First-principles data

According to r²SCAN+U, Na5Cu2Ni3O10 in C2/m has a formation energy of -1.29 eV per atom.

At the r²SCAN level, monoclinic BaH3N in P21/m shows a formation energy of -0.63 eV per atom.